Computed values

DFT-r2SCAN predicts that an O vacancy with added F near the interface of amorphous SiO2 on amorphous InGaZnO4 (model 2) (2.1 Å into the amorphous InGaZnO4 from interface 2) (remark: one site in one model; shallow levels aren't counted) has a charge state stable throughout the band gap of amorphous InGaZnO4 of 1 e.
HISS predicts that O-deficient site (V_O) with 2 F added, close to the a-Al2O3/a-InGaZnO4 interface (in the amorphous InGaZnO4, 2.4 Å away from interface 1) (remark: one site in one model; shallow levels aren't counted) has a charge state stable throughout the band gap of amorphous InGaZnO4 of 0.00 e.
DFT-r2SCAN gives a regular Ga atom (as a self-trapping site) near the interface of amorphous HfO2 on amorphous InGaZnO4 (within a-InGaZnO4, 6.4 Å beyond interface 1, first shell of 4 O) (remark: one site in one model; shallow levels aren't counted) a charge state stable throughout the band gap of amorphous InGaZnO4 of 0.00 e.